{"compound": "[Ce(C2O4)(H2O)6]⁺ dissolved in water", "system": "dodecahedral, doublet, ligand bound by 2 carboxyl O; ligand, in any protonation state: oxalate", "method": "B3LYP-D4/C-PCM with 12 explicit outer waters", "mean Ce–O_carboxyl distance [Å]": 2.476, "⟨r(Ce–OH2)⟩ [Å]": 2.594, "total number of HBs donated to the outer solvating waters": 10, "number of hydrogen bonds accepted from outer-sphere water molecules": 4}